DFT results

Formula; Space group; System; Method; Remark; Result
Al3Sc; Pm-3m; randomly placed interstitial H atoms, 5.8 per 100 lattice sites, begun on the site that a DFT search chose; PBEsol; the interstitials may not be on their most stable site; energy change per interstitial atom on starting instead at the ML-potential-chosen site 0.04 eV
NiAl; Pm-3m; randomly placed interstitial C atoms, 2.8 per 100 lattice sites, begun on the site that a learned potential chose; LDA on PBEsol geometries; "the interstitials may not be on their most stable site; many interstitials left their starting site"; change in energy per interstitial if begun instead on the site that a DFT search chose 0.00 eV